Simulation summary

Calculations on In1 O10 Tl3 Zr2 (P21/m) with r²SCAN yield a V/N of 13.6 Å³/atom. With r²SCAN+rVV10, we obtain for Ag1 Se5 Ta35 Te5 (P4) a calculated band gap of 0.00 eV. Calculations on Ca1 Sn1 Te2(100) (Fd-3m) with r²SCAN+rVV10 yield a specific surface energy of 0.37 J m⁻². Calculations on Fe2 Ge1 Sc1 (I4/mmm) with r²SCAN yield a net magnetization of 1.22 μB/atom. Calculations on a substitutional Li impurity at the Zn site (LiZn) in As1 Cd1 I1 Zn1 (Pna21) with the study of a defect (r²SCAN+rVV10, against HSE06's band edges, with one trapped carrier's self-interaction removed) yield a formation energy of the dopant with the Fermi level at midgap of 1.09 eV. Calculations on S18 Sb11 (P1) with r²SCAN+rVV10 yield a net magnetization of 0.00 μB/atom. Calculations on Th3HfO8 (Pm-3m) with HSE yield a calculated smallest direct gap of 5.07 eV and a calculated Eg^SOC of 4.64 eV. Calculations on Na1 Rh1 S2(10-10) (P-3m1) with r²SCAN yield a specific surface energy of 0.83 J m⁻². With r²SCAN+U, we obtain for Ge1 Mn1 O6 Te1 (P312) a net magnetization of 0.00 μB/atom. Calculations on Fe2P-type Pt2Ge(11-21) with the study of adsorption in BEEF-vdW (on RPBE's structures) yield a standard deviation of the oxygen adsorption energy over the BEEF-vdW ensemble of 0.22 eV, a BEEF-vdW ensemble spread in ΔE_ads(OH) of 0.14 eV and a Bayesian error estimate (BEEF-vdW) for the difference in oxygen and OH adsorption energies of 0.17 eV. Calculations on H6 Pr4 Se15 Th6 (P63/m) with r²SCAN yield a ρ_calc of 7.57 g/cc and an energy above the lowest-energy combination of other phases of -13 meV per atom. With r²SCAN, we obtain for the (0001) surface of Mg3ZrSn4I18 (P3) a specific surface energy of 0.02 J m⁻². Calculations on Ge1 O4 W1 (Cmmm) with HSE yield a calculated band gap of 1.34 eV. With r²SCAN, we obtain for C2 Ta1 Ti2 Zn1 (P63/mmc) a ρ_calc of 7.90 g/cc, an energy above the lowest-energy combination of other phases of 31 meV per atom, a cohesive energy per atom of 6.40 eV/atom and a N(EF) of 0.44 per eV per atom. Calculations on AgMg23Mo7ReN32 (P1) with r²SCANh yield a ρ_calc of 3.99 g/cc. With vdW-DF-cx, we obtain for Bi2 N1 Ti2(0001) (R-3m) a specific surface energy of 0.21 J m⁻².